Simulation summary

Compound  System  Theory  Remark  N↑ − N↓ summed over all N atoms [electrons]  N↑ − N↓ summed over all Nb atoms [electrons]  N↑ − N↓ summed over all O atoms [electrons]  N↑ − N↓ summed over all Zr atoms [electrons]
monoclinic zirconium dioxide  Nb atom occupying a Zr lattice site paired with a N atom occupying an O lattice site (Nb(Zr)–N(O)), +1 charge state, spin-1/2, at the O site with 3 Zr neighbors at an average distance of 2.09 Å, near-C1 symmetry  r²SCAN on HSE06 geometries  this charge is never the stable one  0.82  -0.02  0.22  -0.01